* ordered Sc0.5In0.5N [P-4m2], +2% (001) biaxial strain: PBEsol V/N 15 Å³ per atom
* ordered Hf0.5Ti0.5N [R3m]: PET-OMat-S (machine-learned potential) min. optical phonon freq. at Γ (imag. as negative) 139.7 cm^-1
* Be2C [Fm-3m]: PBEsol min. optical phonon freq. at Γ (imag. as negative) 652.8 cm^-1, lattice thermal conductivity at 300 K, averaged over x, y and z 111.4 W/m·K, Tr(κL)/3 at 300 K with zero isotopic mass variance 112.9 W/m·K; vs measured: thermal conductivity = 21 W/(m K) (cubic, 293 K)
* α-MoB2, under 20 GPa pressure: PBEsol a 2.971 Å, length of lattice vector c 3.205 Å, theoretical density 7.966 g/cc, ⟨dNN⟩ 1.926 Å, minimum first-shell coordination distance d_min of Mo 2.348 Å, maximum first-shell bond length around molybdenum 2.348 Å; vs measured: MoB2 (C32, P6/mmm) at ambient pressure: a = 3.04, c = 3.06 Å (68 at% B); MoB2 (hexagonal, P6/mmm) at ambient pressure: density = 8 g/cm³
* Hf2CP [P-3m1]: r²SCAN formation enthalpy -1.0 eV per atom
* β1-Cu3Al [Fm-3m], at 5 GPa: PBEsol computed E_gap 0.0 eV
* Cu [Fm-3m], -2.25% biaxial strain in the (001) plane, other dimensions held: r²SCAN basal-plane ρλ 6.376 10⁻¹⁶ Ω m², (ρλ)_c 6.313 10⁻¹⁶ Ω m², E(ε) − E(0) 13.51 meV per atom, direction-averaged in-plane stress σip (positive for tension) -8.960 GPa
* CoRuAl2 [P4/mmm], superlattice period 1 + 1: PET-OMat-S (machine-learned potential) V/N 13 Å³ per atom
* HfNiGe [F-43m], -1.2% biaxial strain in the (001) plane: PBEsol V/N 16 Å³ per atom
* HfMoCN [P3m1]: PW91 electronic density of states near the Fermi level (within about 0.2 eV) 0.368 states/eV per atom, average vF 3.486 10⁵ m/s
* In2Ni [I4/mcm], same cell size and shape as Zr2Ni: PBEsol (remark: doubtful) electronic density of states near the Fermi level (within about 0.2 eV) 0.445 states/eV per atom
* NbRuPtTi [P4mm]: PBEsol (remark: without LO-TO splitting) highest optical phonon frequency at Γ 296 cm^-1
* MgGeP2 [P3m1]: r²SCAN theoretical density 2.935 g/cc, ⟨dNN⟩ 2.337 Å, a 3.956 Å, length of lattice vector c 6.632 Å; vs measured: MgGeP2 (sphalerite, F-43m): density = 2.92 g/cm³ (298 K, X-ray)
* Ti2NbRu3 [P4/mmm]: PBEsol second-order elastic constant C33 379.7 GPa, second-order elastic constant C44 91.31 GPa, direction-averaged ωp 4.135 eV, intraband plasma frequency ωp (E ∥ ab) 4.631 eV, ħω_p,c 2.900 eV, ρ × λ (directional average) 13.79 10⁻¹⁶ Ω m²
* GaBP2 [P3m1], +2% (0001) biaxial strain: PBEsol B0 98 GPa
* Pb2CdTe3 [P-3m1]: HSEsol computed E_gap 0.5 eV